Calculated properties

Task: estimate the DFT-r2SCAN result for a Ga atom (bonded to 5 O; 3.00 Å from the defect) at interstitial H (charge -1; as H on metal; nearest metals Zn at 1.7 Å, In at 2.1 Å, Zn at 2.9 Å, Ga at 3.0 Å and In at 3.2 Å) in non-crystalline InGaZnO4 (remark: such values missed their lab check; a learned potential made the glass; usually not the lowest form at this charge; includes a lasting rearrangement of the glass).
Answer: quadrupole coupling C_Q of ⁷¹Ga 7.7 MHz and field-gradient asymmetry η 0.51